Calculated properties

Formula & Symmetry & Case & Method & Remark & Surface energy γ [J m⁻²] \\
\hline
Cs2I3O8(IO3) & P63, #173 & (0001) surface & r2SCAN & may be polar & 0.39 \\
MgZn4Te5 & P3m1 & (10-10) surface & r2SCAN & - & 0.28 \\
(311)-oriented Au2GeO3 surface & Cmc21, #36 & - & r2SCAN & - & 0.59 \\
(210)-oriented B2 CoAl surface & Pm-3m, #221 & - & r2SCAN & - & 2.67 \\